| Crystal | Space group | System | observed | Theory | Result |
|---|---|---|---|---|---|
| Y₅C | R3̄m | on the lattice of La5C | - | HISS | theoretical E_g 0.0 eV |
| TiVGe | P4/nmm | - | - | SG4 | formation energy -0.7 eV atom⁻¹ |
| Ba2ScAuO4 | P4/mmm | on the lattice of Ba2ScAgO4 | - | DFT (PBEsol) | ε_s 22 |
| BaTeWO₆ | P3 | - | - | r2SCAN meta-GGA | Voigt–Reuss–Hill shear modulus 17.45 GPa; polycrystalline Young's modulus (Hill) 46.68 GPa; elastic constant C11 100.5 GPa; elastic constant C12 77.74 GPa; elastic constant C13 28.85 GPa |
| HfPSe | Immm | - | - | r²SCAN+SOC | mean atomic volume 19 Å³ per atom |
| Na₂PdC₂ | P3̄m1 | -2.4% uniaxial strain along [0001] | - | PET-MAD-S 1.6+D3(BJ) (machine-learned potential) | mean atomic volume 17 Å³ per atom |
| ZrPbPtS₆ | P3m1 | - | - | rVV10 | formation energy -0.7 eV atom⁻¹ |
| Ca4PbTe5 | I4/mmm | at 2 GPa | - | DFT (PBEsol) | lowest q = 0 optical phonon frequency ν_opt (minus sign if imaginary) 26.06 cm^-1 |
| LuAlCl₆ | C2 | - | - | optB88-vdW | mean atomic volume 25 Å³ per atom |
| Pd3Sn | I4/mmm | - | - | PBEsol+DMFT | largest lasting magnetic moment of any d shell in the paramagnetic regime 0.017 μB; largest instantaneous d-shell moment m_inst 0.676 μB; quasiparticle mass renormalization 1.030 |
| Sb₂S₃ | P2₁/c | -1.6% biaxial strain in the (010) plane | unstrained Sb2S3 (Pnma): smallest direct gap = 1.72 eV (single crystal, optical absorption) | r²SCAN+D4 | theoretical smallest valence-to-conduction band gap at the same k-point 1.766 eV |
| LaPd₂Al₃ | P6/mmm | - | - | DFT-LDA | formation energy -0.9 eV atom⁻¹ |